First-principles data

Within DFT (PBEsol), Fe3PtB4 [Pm, No. 6] is found to have an average distance from the Pt site to its 7 nearest neighbors of 2.267 Å.